compound, space group, case, functional, result
TaPt, Amm2, on the lattice of MoPt, OFR2, DOS near EF (about ±0.2 eV) 0.901 states/eV per atom
SrO2, C2/c, -, HSE, calculated direct band gap 5.356 eV